Calculated properties

DFT-r2SCAN predicts that orthorhombic SiTiW (Pnma, No. 62) has an electrons per atom (filled shells, Ti 3d) of 2.9, a band centre from the Fermi level (filled shells, Ti 3d) of -2.13 eV, an electrons per atom (filled shells, W 5d) of 5.2, a band centre from the Fermi level (filled shells, W 5d) of -3.04 eV, an electrons per atom (filled shells, Si 3p) of 3.0 and a band centre from the Fermi level (filled shells, Si 3p) of -3.99 eV.

DFT-r2SCAN predicts that SrCa2Mg (P4mm) has a plasma frequency of 4.10 eV, a rms Fermi velocity of 5.15 ×10⁵ m/s, a resistivity times mean free path of 16.3 ×10⁻¹⁶ Ω m², a lowest plasma frequency of 4.05 eV, a highest plasma frequency of 4.20 eV and a resistivity times mean free path along best axis of 15.2 ×10⁻¹⁶ Ω m².

r2SCAN+rVV10 predicts that orthorhombic NaS4UY (Imma, No. 74) has a mean Bader charge (Na) of 0.86 e, a mean Bader charge (Y) of 2.04 e, a mean Bader charge (U) of 2.15 e and a mean Bader charge (S) of -1.26 e.

r2SCAN+U predicts that tetragonal Ac2CuO6Ru (I4/m, No. 87) has a states at the Fermi level of 0.046 per eV per atom.

DFT-r2SCAN predicts that cubic CuPPd (F-43m, No. 216) has a wavelength (dip in reflectance) of 440 nm and a reflectance (dip in reflectance) of 14 %.

DFT-r2SCAN gives monoclinic InMg6Zn5 (P2/m, No. 10) a resistivity times mean free path along worst axis of 9.97 ×10⁻¹⁶ Ω m².

r2SCAN+U predicts that cubic Ag3Cs4CuF12 (Im-3m, No. 229) has a states at the Fermi level per eV per atom of its element (Ag 4d) of 0.48, a states at the Fermi level per eV per atom of its element (Cu 3d) of 0.037 and a states at the Fermi level per eV per atom of its element (F 2p) of 0.081.

DFT-r2SCAN predicts that trigonal AsCaO6Pd (P312, No. 149) has a net moment of 0.11 μB per atom.

DFT-r2SCAN gives orthorhombic Co2Sn2Ti (Pmmn, No. 59) a resistivity times mean free path along worst axis of 123 ×10⁻¹⁶ Ω m² and a spin polarisation of current of 7 %.

DFT-r2SCAN predicts that tetragonal Al2MnRh (P4/mmm, No. 123) has a permittivity at 633 nm (ε1) of -0.71 and a permittivity at 633 nm (ε2) of 14.

r2SCAN+rVV10 predicts that rhombohedral C19H9F6O3P (R-3c, No. 167) has a nearest neighbours (C–H) of 1.08 Å, a nearest neighbours (C–O) of 1.37 Å, a nearest neighbours (C–C) of 1.38 Å and a nearest neighbours (P–F) of 1.62 Å.

DFT-r2SCAN gives rhombohedral Al3B4CdO12 (R32, No. 155) a plasma frequency of 0.62 eV, a rms Fermi velocity of 1.17 ×10⁵ m/s, a resistivity times mean free path of 160 ×10⁻¹⁶ Ω m², a lowest plasma frequency of 0.24 eV, a highest plasma frequency of 0.74 eV and a resistivity times mean free path along best axis of 115 ×10⁻¹⁶ Ω m².

r2SCAN+rVV10 gives monoclinic C6H16Br4Cu2N2 (P21/c, No. 14) a mean electron mass of 0.76 electron masses.

DFT-r2SCAN predicts that orthorhombic CoGe2Pd (Pmc21, No. 26) has an energy of formation of -0.25 eV per atom.

r2SCAN+U+rVV10 gives trigonal Cl6RbVY (P-31c, No. 163) a field gradient Vzz (V) of -0.15 ×10²¹ V/m², a field gradient's asymmetry (V) of 0.00, a quadrupole coupling size (V) of 0.188 MHz, a highest NQR line (V) of 0.040 MHz, a field gradient Vzz (Cl) of -5.12 ×10²¹ V/m² and a field gradient's asymmetry (Cl) of 0.64.

DFT-r2SCAN gives orthorhombic AgGaIn2 (Amm2, No. 38) a resistivity times mean free path along worst axis of 11.1 ×10⁻¹⁶ Ω m².